* amorphous indium-gallium oxide (1:5 In:Ga), O atom (neighbours Ga at 2.00 Å (which has 3 O), Ga at 2.04 Å (5 O), Ga at 2.05 Å (4 O), In at 2.21 Å (5 O); 2.58 Å from the defect) at an O vacancy holding one H (charge +1; as H on metal; the missing O was bonded to 3 Ga; nearest metals Ga at 2.0 Å, Ga at 2.2 Å, Ga at 2.7 Å, Ga at 3.0 Å and Ga at 3.3 Å): HSE06 on r2SCAN geometries (remark: such values missed their lab check; a learned potential made the glass; includes a lasting rearrangement of the glass) ¹⁷O quadrupole coupling constant (C_Q) -1.82 MHz, EFG tensor asymmetry 0.56
* gaseous ZnEt(NCO), name: ethyl(isocyanato)zinc: ωB97X-D3(BJ) Zn–C distance (center to ligand) 1.931 Å, distance between the zinc and nitrogen atoms 1.810 Å, bond angle ∠(C–Zn–N) 180 °
* octafluorocyclobutane adsorbed on a free monolayer of MoS2, molecularly adsorbed at 0.72 per nm²: r2SCAN+rVV10 net Bader charge of the adsorbate -0.03 e, adsorbate-induced shift of the vacuum level -0.03 eV
* cubic CeO$_2$, point defect Ti$_{\mathrm{Ce}}$: DD-RSH-CAM (remark: this method missed its lab check on levels) ZPL of the conduction-band-to-defect transition (initial charge state +3) 3.47 eV, relaxation energy E$_{rel}$ (electron capture, initial charge +3) 1.29 eV, average phonon energy ⟨ħω⟩ for electron trapping at a defect of charge +3 100 meV, lower bound on the electron–phonon coupling strength (Huang–Rhys S) for electron capture at defect charge +3 12.9, classical NMP barrier (e⁻ capture, initial charge state +3) 0.93 eV, luminescence peak if a centre of charge +3 captures an electron radiatively 2.18 eV
* reaction Ir(CH$_2$CHCH$_2$)$_3$* + O* → Ir(CH$_2$CHCH$_2$)$_2$* + CH$_2$CH(CH$_2$)O* on the Ir(111) surface: harmonic transition-state theory on optB88-vdW//rev-vdW-DF2 (remark: the same calculation in rev-vdW-DF2 missed its lab check on barriers; only an estimate, as no saddle converged) log10 of the site-normalized forward rate constant in s⁻¹ at unit coverages, 200 °C 6.9, log10 of the site-normalized forward rate constant in s⁻¹ at unit coverages, 300 °C 7.8, log10 of the site-normalized forward rate constant in s⁻¹ at unit coverages, 400 °C 8.4, lg(k$_{rev}$/s⁻¹) at 300 °C, site-normalised, unit coverages -14.0
* P-site-doped InP (F-43m) with 6.1×10²⁰ Te atoms per cm³ (3.12% of that sublattice), periodic impurity array (q = 0), undoped r2SCAN+rVV10 latt. params., w/o SOC: HSE06 on r2SCAN geometries (remark: not checked against measurements) number of free electrons donated by each dopant atom 1, calculated E$_g$ (undoped host) 1.393 eV
* the gas-phase dissociative ionization e⁻ + BEt → B + C2H5⁺ + 2 e⁻: ωB97M-V//ωB97X-D3(BJ) (remark: not checked against measurements) reaction threshold energy from thermochemistry at 0 K 11.83 eV
* dissociative electron ionisation of isolated Si$_2$HCl$_5$ to SiCl$_3$SiHCl⁺ + Cl + 2e⁻ (cation rearranged), parent molecule: pentachlorodisilane: r2SCAN-D4//ωB97X-D3(BJ) (remark: not checked against measurements) reaction threshold energy from thermochemistry at 0 K 12.07 eV
* amorphous SiO2 with 4.1 OH per nm², etch step (*O)2SiF(OH) + HF(g) + HF(g) → (*O)2SiF2 + HF(g) + H2O(g) (HF replacing OH, with a second HF as the proton's relay), at a site where one Si atom starts bonded to F at 1.59, O at 1.59, O at 1.61, O at 1.63 Å, 1.45 nm² cell: r2SCAN+rVV10 (remark: one patch of a glass that a learned potential made; one site of one small amorphous model; the reference surface relaxed to a lower form; the surface is metastable, as it has a lower form) bond length of the newly formed Si–F bond in the product state 1.58 Å
* SiF$_4$ adsorbed on hydroxylated monoclinic HfO$_2$($\bar{1}$11), with 2.3 terminal OH, 2.3 bridging OH and 2.3 H$_2$O per nm², molecularly adsorbed at 0.76 per nm²: r2SCAN+rVV10 (remark: not checked against measurements; a bond of the surface opens) E$_{slab}$+ads − E$_{slab}$ − E$_{ads}$,free -2.02 eV
* CH$_3$N(C)CH$_2$* dissociation into CH$_3$NC* and CH$_2$* on the Al/Co-terminated CoAl(110) surface: rev-vdW-DF2 (remark: the program warned about an electronic state) d$_{TS}$(N-C), breaking bond 1.96 Å, ν‡ (magnitude of the imaginary frequency, fixed slab) 505 cm^-1, q$_{ads}$(TS), net Bader charge -1.12 e, ΔE$_{ZPE}$‡ for the forward reaction -0.11 eV
* an isolated pair of neutral Ag and Hg atoms, lowest electronic state found, classical scattering by the repulsive part of the potential, by centre-of-mass energy: scalar-relativistic CCSD(T) (remark: not checked against measurements; less sure, as one determinant describes the pair poorly) momentum-transport cross section for collisions at 300 eV 3.76 Å²